FeSb2, thin (010)-oriented layer, t ≈ 13 Å, outermost Sb atoms replaced with P
functional: GGA-PBE
WF: 4.63 eV

orthorhombic WP, (100)-oriented surface, t_film = 8.5 Å
functional: GGA-PBEsol
WF: 5.00 eV

NiAgCu2Al2 in P4mm, (110) surface, 6.4 Å film
functional: GGA-PBE
WF: 4.57 eV

MnNbAs2 in P-3m1, (10-10)-oriented surface, t_film = 12.4 Å
functional: GGA-PBEsol
WF: 4.86 eV

Cu3Au-type NbIr3, (111)-oriented surface, t_film = 6.8 Å
functional: PW91
WF: 4.76 eV

MnVO4 in Cmmm, (100)-oriented surface, t_film = 6.4 Å
functional: GGA-PBE
WF: 6.27 eV

C40 TaSi2 in P6422, (0001) surface, 4.4 Å film
functional: GGA-PBE
WF: 4.52 eV
experimental value: TaSi2 (P6222): work function 4.71 eV (298 K)

CoCu in C2/m, (100)-oriented surface, t_film = 16.5 Å
functional: GGA-PBE
WF: 4.84 eV

BaNi2As2 in C2/m, (001) surface, 11.9 Å film
functional: GGA-PBE
WF: 4.12 eV

TaS2, atomically thin sheet, biaxial strain ε∥ = +1%
functional: GGA-PBEsol
WF: 5.99 eV

Mn3Ir, (0001) film, about 8 Å thick, with Mg for the outermost Mn
functional: vdW-DF-cx
WF: 3.81 eV

PdNiSi2, thin (010)-oriented layer, thickness ≈ 12 Å, indices referred to the ordered cell, Ir substituted for the outermost Pd
functional: optB88-vdW
WF: 4.45 eV

HfZrSi2 in P21/m, (100) surface, 5.3 Å film
functional: vdW-DF
WF: 3.59 eV

Pt2GeSi in Pmma, (100) surface, 9.8 Å film
functional: LDA
WF: 5.09 eV

Hf2ZrC3 in P-3m1, (10-10)-oriented surface, t_film = 11.4 Å
functional: GGA-PBE
WF: 3.82 eV

HfZr2N3 in I4/mmm, (110)-oriented surface, t_film = 6.9 Å
functional: r²SCAN
WF: 2.03 eV